Calculated properties

BAs (space group F-43m) doped with 5.7×10²⁰ cm⁻³ C occupying 1.56% of the As sublattice, periodically doped with neutral impurities, r2SCAN cell parameters from before doping, excluding SOC / HSE06 on r²SCAN geometries (remark: not checked against measurements) / no. of itinerant holes per dopant atom 1 / calculated band gap E$_{g}$ of the undoped host 1.826 eV
short-circuited TiN(111)/Pca2_1-Hf$_{0.5}$Zr$_{0.5}$O$_{2}$(001)/TiN(111) heterostructure with each electrode terminated by its Ti plane, 8 cation planes thick, ordered alloy, rock-salt TiN strained to fit the film, abrupt single-domain model, polarization counted from cubic fluorite, with W in place of all the outermost cations and 1 O added for each outermost cation at its top interface, at the bottom electrode / r²SCAN+rVV10 (remark: this method missed its lab check; sensitive to spin; includes any change in the interface's bonding) / electron barrier change ΔΦ$_{n}$ upon polarization switching (away from the electrode minus toward it) 0.70 eV / eff. screening length 0.062 Å
tetragonal (P42/nmc) Hf0.5Zr0.5O2 with Mg on 3.12% of the cation sites and compensating vacancies on 1.56% of the O sites, clamped to the polar phase's (001) plane at +1% biaxial strain, in its own lowest orientation, one quasi-random Zr16Hf15MgO63 cell / DFT-PBEsol (remark: the same calculation in r2SCAN+rVV10 missed its lab check; the tetragonal cell is distorted, and is tetragonal only on average) / energy relative to the polar o-phase (Pca2_1) film 43.1 meV per formula unit
P on Ni's site in amorphous Ni60Nb40, mean over sites / RPBE on r²SCAN geometries (remark: the same calculation in r2SCAN missed its lab check; a learned potential made the glass; some hops differ from the host atom's; only 2 sites gave a value; sites were chosen for an easy hop of the host's atom) / difference in vacancy-mediated diffusion activation energy from Ni self-diffusion, taken as barrier difference less vacancy binding energy -0.21 eV